Relaxed structures from a DFT study of B on Zr's site in HfZrO4 (P21)

They can include metastable forms and reference structures, such as a clean host or a free molecule. Learned potentials proposed many of the starting structures, and made any amorphous part.

A periodic cell (BHf16O64Zr15, charge +1), relaxed in r2SCAN with forces of up to 0.16 eV/Å left:
96
Lattice="-0.0046 0 10.5321 10.0993 0 5.2652 -0.0023 10.1551 5.266" pbc="T T T"
O 0.008 1.37 1.096
B 0.438 2.397 2.123
O 0.002 1.768 3.374
O 5.27 1.285 3.94
O 0.204 6.446 3.898
O -0.002 4.06 4.31
O 2.831 0.83 4.505
O 2.89 5.746 4.518
O 7.948 0.743 4.559
Hf 3.93 2.458 5.271
Hf 6.273 0 5.437
Hf 1.194 5.17 5.486
O 2.101 8.064 5.79
O 2.227 3.312 5.894
O 7.202 3.272 5.954
O 4.897 1.236 6.536
O 4.866 6.31 6.47
O 4.862 3.781 6.752
O 2.264 0.756 7.203
O 7.285 0.781 7.16
O 7.208 5.778 7.181
O 2.155 5.783 7.268
O 2.048 10.039 7.277
Zr 1.197 2.57 7.724
Zr 6.267 7.591 7.747
Zr 1.254 7.779 7.699
Zr 6.261 2.579 7.79
Zr 8.974 0.087 8.023
Zr 3.847 5.102 8.122
Zr 8.962 5.102 8.144
Zr 3.86 10.079 8.085
O 7.95 8.379 8.617
O 2.844 3.26 8.724
O 7.839 3.383 8.683
O 3.008 8.152 8.659
O 0.133 1.337 9.001
O 5.266 1.277 9.182
O 5.245 6.342 9.157
O 0.246 6.474 9.179
O 5.264 8.902 9.344
O 0.236 9.087 9.328
O 5.228 3.81 9.388
O 0.146 3.88 9.428
O 7.947 0.764 9.81
O 7.87 5.926 9.827
O 2.886 0.714 9.891
O 2.882 5.752 9.943
Hf 3.945 2.512 10.383
Hf 8.94 2.608 10.351
Hf 3.944 7.585 10.399
Hf 8.956 7.672 10.368
Hf 6.279 0.003 10.723
Hf 6.288 5.076 10.706
Hf 1.163 5.114 10.751
Hf 1.313 10.11 10.766
O 7.255 8.374 11.246
O 2.159 3.217 11.285
O 7.234 3.294 11.267
O 2.262 8.364 11.259
O 10.022 1.28 11.559
O 4.824 1.232 11.79
O 4.906 6.34 11.771
O 9.893 6.407 11.788
O 9.841 8.944 11.861
O 4.788 3.776 11.988
O 4.916 8.886 11.96
O 9.928 3.819 12.069
O 7.236 0.782 12.449
O 2.162 5.775 12.491
O 7.234 5.798 12.472
O 1.904 2.708 12.652
Zr 6.201 2.549 13.036
Zr 1.209 7.622 13.048
Zr 6.324 7.646 13.024
Zr 8.933 0.008 13.278
Zr 3.929 5.207 13.298
Zr 8.967 5.171 13.373
Zr 3.929 10.125 13.379
O 7.832 3.357 13.94
O 2.959 8.3 13.856
O 8.005 8.366 13.897
O 5.282 6.354 14.408
O 4.943 3.796 14.603
O 0.222 8.95 14.557
O 5.297 8.889 14.621
O 7.906 5.89 15.127
Hf 8.882 2.556 15.58
Hf 3.917 7.567 15.637
Hf 8.978 7.678 15.632
Hf 6.247 5.068 15.99
Hf 1.235 10.084 15.962
O 7.309 8.413 16.541
O 9.904 6.32 17.035
O 4.875 8.84 17.199
O 9.977 8.876 17.207
O 9.863 3.636 17.356
